Computed values

## Al₂O₃ (amorphous, 7.2 surface OH per nm²), surface O atom (bonded to Al, and to Ta of the adsorbate; level with the adsorbate-free surface's top heavy atom) beside intact adsorbed TaCl5, adsorbate coverage of 0.90 per nm²
r2SCAN+rVV10 results
remark: one small patch, and a learned potential made the glass; the surface is metastable, as it has a lower form; a bond of the surface opens
length of the O–Al bond: 1.74 angstrom
length of the O-Ta bond to the adsorbed species: 1.84 angstrom

## single W adatom on Ru(0001) covered by one pseudomorphic Rh layer
r2SCAN+rVV10 results
remark: this method missed its lab check on metal adatoms; the added element's arrangement is assumed
atomic adsorption energy with respect to the isolated atom (negative means binding): -6.156 eV

## Cl atom elimination from BFCl₂ upon gas-phase electron capture to leave the BFCl⁻ anion
r2SCAN-D4//ωB97X-D3(BJ) results
remark: not checked against measurements
thermochemical threshold at 0 K: 3.93 eV

## α-cristobalite SiO₂(101) slab bearing 4.9 single silanols (≡Si-OH) per square nanometer of surface, band of the skeletal bend at C bonded to three C and N (mixed with the skeletal bend at Mo bonded to three N and O; rock of CH3 bonded to C; the 3rd highest in wavenumber of 3 such; 4 modes per cell) at the reacting site after the step O-H* + Mo(NtBu)2(NMe2)2 → O-Mo(NtBu)2(NMe2)* + HNMe2, 1.6 nm² per periodic cell
DFT (PBEsol) results
remark: such values missed their lab check in r2SCAN+rVV10; the product may have lower forms; less sure, as it couples to atoms that were held
harmonic band position averaged over modes with intensities as weights: 354 cm^-1